DFT results

LDA on r2SCAN+rVV10 geometries gives a freestanding AlN thin film with (0001) orientation and 2 cation layers derived from the wurtzite structure (P63mc) (2×2 cell, with 1 × (N³⁻ added on the positive face and N³⁻ taken off on the negative face) per 33 Å² cell, faces named by its polarization as cut) (remark: not checked against measurements; unsure, as the film's gap is nearly or fully closed in r2SCAN+rVV10; the film left that phase as it relaxed, and what it became depends on the search; the phase may yet survive in DFT; rough, as the bare film leaves this phase) a ΔE per added surface charge pair vs. the bare slab (ΔE < 0 is favorable) of 7.228 eV.
RPBE + defect scattering theory gives carbon at an interstitial site in CoSi$_{2}$ (#225) (with one Co atom displaced off-site) (remark: not checked against measurements; less reliable, as a host atom has left its site) a residual resistivity per atomic percent in the dilute limit of 15.1 μΩ cm per at.%.
DFT (PBEsol) gives monoclinic HfO$_{2}$ (P21/c) with 3.12% of its metal sites occupied by Sn and 3.12% of its O sites empty, the vacancies being uncompensated (no applied stress, one SQS realization with cell contents Hf$_{31}$SnO$_{62}$) (remark: not checked against measurements) a mean strain-clamped static permittivity, electronic plus ionic of 18.6, a ⟨ε$_{∞}$⟩ of 5.20, an ε$_{min}$^S (static, smallest principal value) of 15.5, an ε$_{2}$^S (static, ε$_{1}$^S ≤ ε$_{2}$^S ≤ ε$_{3}$^S, principal values) of 19.4 and a largest principal static relative permittivity ε^S of 20.8.
transition-state theory on rev-vdW-DF2//r2SCAN+rVV10 gives the etch step (*Si)3Si(CH3) + HF(g) → (*Si)3SiF + CH4(g) (HF replacing CH3) on CH$_{3}$-functionalized silicon (111) with a single Si-CH$_{3}$ bond at each outermost atom (cell area 1.15 nm²) (remark: r2SCAN+rVV10 missed its lab check on barriers) a log10(r/s⁻¹) for barrier crossing per vacant site from the gas at 1 Torr and 25 °C of -25.3, a log10(r/s⁻¹) for barrier crossing per vacant site from the gas at 1 Torr and 250 °C of -13.1, a log10(r/s⁻¹) for barrier crossing per vacant site from the gas at 1 Torr and 600 °C of -6.6 and a common logarithm of the rate coefficient in s⁻¹ for crossing the barrier from the adsorbed state at 25 °C of -18.2.
DFT (r2SCAN) gives an O atom (bonded to 2 In and 1 Ga; 3.62 Å from the defect) at an O vacancy holding one H (charge +1; as H on metal; the missing O was bonded to 2 In and 1 Zn; nearest metals In at 2.0 Å, In at 2.2 Å, Zn at 2.6 Å, Ga at 3.4 Å and Ga at 3.6 Å) in amorphous InGaZnO4 (remark: not checked against measurements; a learned potential made the glass; includes a lasting rearrangement of the glass; without the cell's charged background, about 0.2 eV higher per unit of positive charge; with the core hole its sign may differ) an initial-state O 1s core-level shift (CLS) from the mean O binding energy in the defect-free film of 0.10 eV and an initial-state oxygen 1s core-electron binding energy minus that of the same atom without the defect of 0.11 eV.
r2SCAN+rVV10 predicts that NF$_{3}$ on Ru(0001)-(1×1)-H with H in fcc hollow sites (associative (non-dissociative) adsorption at 0.99 nm⁻²) has a total Bader charge summed over the adsorbate atoms, net of nuclear charge of -0.02 e and a Φ(with adsorbate) − Φ(without adsorbate) of -0.13 eV.
PBEsol on r2SCAN+rVV10 geometries gives paired Y_Hf and V_O at the 180° DW on (010) in o-Hf$_{0.5}$Zr$_{0.5}$O$_{2}$ (Pca2_1) (tetragonal pattern maintained, in-register polar layers, cation planes alternating along the c axis, defect charge +1, sites (0, 0, 0) and (0.25, -0.25, -0.25) in nonpolar parent coordinates, O site with CN = 3, DW area per defect 53 Å²) (remark: not checked against measurements; uncorrected for its images' field, which can attract the wall; the defect changes its form as the wall passes) an abs(E$_{domain}$ 1 − E$_{domain}$ 2) of the defect of 0.062 eV.
HSE06 on r2SCAN geometries gives a Zn atom (neighbours O at 2.05, 2.06, 2.09 and 2.12 Å; H at 1.64 Å; nearest metal Ga at 2.81 Å; 1.64 Å from the defect) at interstitial H (charge -1; as H on metal; nearest metals Zn at 1.6 Å, Zn at 1.8 Å, Ga at 2.8 Å, Ga at 2.9 Å and Ga at 3.1 Å) in amorphous gallium zinc oxide with an atomic Ga:Zn ratio of 1:2 (remark: such values missed their lab check; a learned potential made the glass; usually not the lowest form at this charge; the sign means little, as η is near 1) an electric quadrupole interaction constant C_Q(⁶⁷Zn) of -23.2 MHz and an asymmetry η$_{Q}$ of the quadrupole coupling tensor of 0.86.
DD-PBE0 gives a single Cl-for-O substitution in an amorphous oxide with cation composition In:Ga:Zn = 4:2:3 (averaged over sites, E$_{F}$ = CBM, ½Cl$_{2}$ and ½O$_{2}$ references) (remark: a learned potential made the glass; not checked against measurements) an E$_{form}$, charge state +1 of 2.06 eV.
HISS predicts that the nitrogen-hydrogen pair (N$_{O}$–H$_{i}$) in monoclinic HfO$_{2}$ (at the O site with 3 Hf neighbors (average distance 2.08 Å), spin moment 1 μB in the +1 charge state and 0 μB in the 0 charge state) (remark: one charge is never the lowest (negative U); this method missed its lab check) has a donor level (+1/0) above E$_{v}$ of 1.72 eV and a donor level (+1/0) below E$_{c}$ of 4.85 eV.
PBE0-D3(BJ) predicts that the gas-phase reaction CrCp(CO)2(NO) → CrCp(CO)2 + NO (remark: not checked against measurements) has a BDE at 298 K of 240.7 kJ mol⁻¹ and an entropy of reaction, ΔS$_{rxn}$ (T = 298 K, P = 1 bar) of 189 J/(mol K).
hybrid DFT (HSE06) gives Fe on Al's site in alpha-Al2O3 (R-3c) (charge 0, spin 5/2, about C3 symmetry, nucleus: Al with 6 O at 1.84 to 1.97 Å, 3.22 Å from the atom with the most spin, mean of 3 alike) (remark: the isotropic part lacks core polarization) a smallest-magnitude principal value of the ²⁷Al hyperfine tensor of 0.14 MHz, an intermediate-magnitude principal component of A(²⁷Al) of 0.33 MHz and a largest-magnitude principal value of the ²⁷Al hyperfine tensor of 2.13 MHz.
r2SCAN + T-matrix and Boltzmann transport predicts that Mg on Ga's site in zinc-blende GaP (F-43m) (charge -1, no free-carrier scattering) (remark: this method missed its lab check on dopants that give free carriers; the defect's scattering is probably a little low) has a defect density required to reduce the lattice thermal conductivity by 10% at 300 K of 1.1e+19 cm⁻³ and a defect density required to reduce the lattice thermal conductivity by 50% at 300 K of 1.5e+20 cm⁻³.
LDA on r2SCAN+rVV10 geometries predicts that a SrRuO$_{3}$/t-PbTiO$_{3}$ (P4mm)/SrRuO$_{3}$ (001) junction with SrO-terminated electrodes at zero bias (short circuit) (17 cation planes thick, ending in TiO2, cubic perovskite SrRuO3 strained to fit the film, abrupt single-domain model, with Sn in place of all the outermost cations at its top interface) (remark: not checked against measurements) has an excess energy of the P↑ state over the P↓ state of 0.25 J/m^2.
ωB97M-V/SMD//B3LYP-D4 with no outer waters predicts that the aqueous [Hf(HO$_{2}$)(O$_{2}$)(OH)$_{3}$(H$_{2}$O)]²⁻ ion (distorted pentagonal bipyramidal, singlet, ligand bound by 3 O, protonated at O; ligand, in any protonation state: peroxide) has an IAO charge on Hf of 1.60 e, a HO$_{2}$ ligand group charge from intrinsic atomic orbital analysis of -0.73 e, an O$_{2}$ ligand group charge from intrinsic atomic orbital analysis of -1.23 e, an average intrinsic atomic orbital (IAO) charge per OH ligand of -0.58 e, a net IAO charge on the coordinated water molecule of 0.10 e and a most positive H atomic charge (IAO) of 0.421 e.
r2SCAN ΔSCF on r2SCAN+rVV10 geometries predicts that a Cl atom (in CH4Cl2HfN; bonded to Hf; one of 2 alike) of the adsorbed product of the step O-HfCl3* + MeNH2 → O-HfCl2(NHMe)* + HCl (earlier: HfCl4 binds at O-H and loses Cl as HCl) on α-cristobalite SiO2(101) with 4.9 single silanols per nm² (coverage 0.61 per nm²) (remark: not checked against measurements; the product may have lower forms) has a Cl 2p3/2 XPS chemical shift referenced to the Cl atom bonded to Hf in the free HfCl$_{4}$ molecule of -1.42 eV, an initial-state contribution to the chlorine 2p3/2 chemical shift from chlorine bonded to hafnium in HfCl$_{4}$ vapour of -0.88 eV and a Cl 2p3/2 core-level shift minus its initial-state part, relative to Cl bonded to Hf in gas-phase HfCl$_{4}$ of -0.54 eV.